(111)-oriented bixbyite In₂O₃ with a bare surface, surface In atom (bonded to 5 O, and to O of the adsorbate; 0.9 Å below the adsorbate-free surface's top heavy atom) beside intact adsorbed EtOH, adsorption density 0.56 nm⁻²; PBEsol ΔSCF on r2SCAN+rVV10 geometries (remark: its calibration, in a metal, may not carry over); EB(In 3d5/2) (adsorbate-free surface E_vac = 0, calibrated to one experimental line) 449.24 eV
clean Cu(100) surface, In atom (in CH3In; bonded to C, and to 4 Cu of the surface) of reacted InMe3 (split into CH3In (on Cu) and 2 × CH3 (on Cu)), adsorption density 0.99 nm⁻²; r2SCAN ΔSCF on r2SCAN+rVV10 geometries (remark: its lab check passed, but had no case like this; its calibration, in a metal, may not carry over; other products may be lower); EB(In 3d5/2) (EF = 0, calibrated to one experimental line) 444.14 eV